We ran EAM (force field) on the (110) face of cubic TaWMo2 in Fm-3m, #225 (9.0 Å film) and found that its E_surf is 2.29 J m-2.
We ran PBE on the (11-20) face of rhombohedral MgZnO2 in R-3m, #166 (7.6 Å film) and found that its E_surf is 1.76 J m-2.
When the (001) surface of AgAl in I41/amd (6.3 Å film) is calculated with EAM (force field), the E_surf is 0.99 J m-2.
When the (11-20) face of trigonal Zn2SeTe in P3m1, #156 (6.2 Å film) is calculated with LDA (remark: doubtful: it includes the strain energy of another functional's geometry), the E_surf is 0.48 J m-2.
We ran PET-OMat-S (machine-learned potential) on the (010) face of orthorhombic CoNiGeSi in Pmn2_1, #31 (10.5 Å film) and found that its E_surf is 1.85 J m-2.
When the (010) face of monoclinic Al4PAs2Sb in Cm, #8 (10.2 Å film) is calculated with optB88-vdW, the E_surf is 0.82 J m-2.
We ran MACE-MPA-0 (machine-learned potential) on the (111) face of vacancy-ordered double perovskite Cs2TeCl6 in Fm-3m, #225 (6.0 Å film) and found that its E_surf is 0.08 J m-2.
We ran PBE on the (001) surface of Ta2NbGe6 in C222 (6.8 Å film) and found that its E_surf is 1.81 J m-2.
When the (001) surface of RuO2 in P42/mnm (9.4 Å film) is calculated with PBEsol (remark: doubtful: it includes the strain energy of another functional's geometry), the E_surf is 1.89 J m-2.
When the (110) face of rock-salt ScN (8.0 Å film) is calculated with PBE, the E_surf is 2.78 J m-2.
Measurements on ZrO2 (tetragonal, P42/nmc) find a mean surface energy of 0.9 J/m² (nanostructure, surface enthalpy, nanocrystalline samples, area from XRD crystallite size, oxide melt solution calorimetry). We ran PBE on the (100) face of tetragonal ZrO2 (9.0 Å film) (remark: doubtful: it includes the strain energy of another functional's geometry) and found that its E_surf is 1.40 J m-2.
We ran LDA on the (001) surface of HfOS in P213 (5.6 Å film) (remark: doubtful: it includes the strain energy of another functional's geometry) and found that its E_surf is 1.66 J m-2.
When the (001) surface of W2MoSi6 in C222 (19.9 Å film) is calculated with PET-OMat-S (machine-learned potential), the E_surf is 1.64 J m-2.
When the (010) surface of AlAsN2O in Cc (8.7 Å film) is calculated with r2SCAN+D3(BJ)-ATM (remark: doubtful: it includes the strain energy of another functional's geometry), the E_surf is 1.74 J m-2.
We ran PET-OMAD-S (machine-learned potential) on the (110) face of half-Heusler TiPtGe (8.4 Å film) and found that its E_surf is 2.01 J m-2.
We ran MACE-MPA-0 (machine-learned potential) on the (11-20) face of 2H-LiNbS2 (8.3 Å film) and found that its E_surf is 1.16 J m-2.
When the (100) face of tetragonal SrCa2F6 in I4/mmm, #139 (7.8 Å film) is calculated with PBE+D3(BJ) (remark: doubtful: it includes the strain energy of another functional's geometry), the E_surf is 0.74 J m-2.
We ran PET-OMat-S (machine-learned potential) on the (110) face of tetragonal WAlAs in I4mm, #107 (7.0 Å film) and found that its E_surf is 1.53 J m-2.
When the (11-20) face of rhombohedral Zn5S3Se2 in R3m, #160 (7.7 Å film) is calculated with PBEsol, the E_surf is 0.42 J m-2.
When the (001) face of orthorhombic Hf2NbN3 in Immm, #71 (4.7 Å film) is calculated with SevenNet-l3i5 (machine-learned potential), the E_surf is 2.63 J m-2.
When the (001) face of monoclinic NaBiO2 in C2/c, #15 (9.6 Å film) is calculated with revPBE (remark: doubtful: it includes the strain energy of another functional's geometry), the E_surf is 0.31 J m-2.
We ran PBEsol on the (001) surface of ScBN2 in C2/m (14.6 Å film) (remark: doubtful: it includes the strain energy of another functional's geometry) and found that its E_surf is 0.68 J m-2.
We ran RPBE on the (001) surface of ε-Ti2N in P42/mnm (6.1 Å film) and found that its E_surf is 2.55 J m-2.
When the (11-20) face of rhombohedral RuCo in R-3m, #166 (6.5 Å film) is calculated with PBEsol (remark: not the ground state), the E_surf is 2.98 J m-2.